DFT results

Calculations on chalcopyrite CuGaSe2 [I-42d] with the study of doping limits (r2SCAN, against HSE06's band edges) yield an n-type pinning energy below the CBM of 0.43 eV and an E_pin(p-type) − E_VBM of -0.33 eV.